Simulation summary

Formula & Space group & System & Theory & Remark & Substitution energy [eV] \\
\hline
Ga$_{4}$AlN$_{5}$ & Imm2 & oxygen replacing nitrogen (next to 4 Ga), site fraction 1/25 & hybrid DFT (HSE06) & doubtful: it includes the strain energy of another functional's geometry & -0.35 \\